Simulation summary

NiPt6Au intermetallic in No. 123; DFT-r2SCAN; orbital-resolved DOS at EF for Ni 3d (eV⁻¹ per Ni atom) 1.16; orbital-resolved DOS at EF for Pt 5d (eV⁻¹ per Pt atom) 0.94; orbital-resolved DOS at EF for Au 5d (eV⁻¹ per Au atom) 0.23